- HI adsorbed on Si/Ti-terminated Ti5Si3(0001): r2SCAN+rVV10//rev-vdW-DF2 (remark: the same calculation in rev-vdW-DF2 missed its lab check; run without spin, with rev-vdW-DF2's change with spin added; the program warned about an electronic state; some starts fell apart, so it may be short-lived) chemisorption or physisorption energy (negative if bound) -0.87 eV
- Al(hfac)(CH3)2 adsorbed on Rh(100), hfac: hexafluoroacetylacetonate: rev-vdW-DF2 (remark: this method missed its lab check) chemisorption or physisorption energy (negative if bound) -2.75 eV, formation energy with Al(s), CH4(g), H2O(g), HF(g) and H2(g) as reference species 6.41 eV
- CH3CH2OH on EtCp-precovered Mo(110) (2.3 EtCp/nm²), 1.75 nm² surface supercell: RPBE//rev-vdW-DF2 (remark: the same calculation in rev-vdW-DF2 missed its lab check on clean surfaces) chemisorption or physisorption energy (negative if bound) 0.39 eV
- SiI3CH3 surface species on C54-TiSi2(131) with Si and Ti in the outermost layer (axis lengths a < b < c): r2SCAN+rVV10//rev-vdW-DF2 (remark: the same calculation in rev-vdW-DF2 missed its lab check; an adsorbate has partly split; some starts fell apart, so it may be short-lived) chemisorption or physisorption energy (negative if bound) -2.62 eV, formation energy (gas-phase reference states: CH4, SiH4, HI, H2) -4.65 eV
- MeOH adsorbed on bare monoclinic ZrO2(001), undissociated, 0.93 molecules/nm²: r2SCAN+rVV10 (remark: the surface is metastable, as it has a lower form; at best metastable, as a reacted form is lower in r2SCAN+rVV10) E_slab+ads − E_slab − E_ads,free -1.70 eV
- atomic I adsorbed on Ni/Si-terminated NiSi(111) precovered with 7.8 Ni per nm², 1.16 nm² surface supercell: r2SCAN+rVV10//rev-vdW-DF2 (remark: the same calculation in rev-vdW-DF2 missed its lab check on clean surfaces) chemisorption or physisorption energy (negative if bound) -3.51 eV, ΔΔE_ads vs. clean surface (positive = weaker binding) -0.60 eV
- Ta(CH3)3Cl2 on Al-terminated Al3Ta(110) with 5.0 preadsorbed C2H5 per nm², 1.4 nm² surface supercell: rev-vdW-DF2 (remark: this method missed its lab check on clean surfaces) chemisorption or physisorption energy (negative if bound) -0.43 eV
- adsorbed CH3 on IrAl(110) (mixed Al/Ir termination, Cl precoverage 7.8 nm⁻²), 1.02 nm² surface supercell: rev-vdW-DF2 (remark: this method missed its lab check on clean surfaces; the layer rearranges into a higher form than its reference, and a lower one may exist) chemisorption or physisorption energy (negative if bound) -1.18 eV, ΔΔE_ads vs. clean surface (positive = weaker binding) 0.86 eV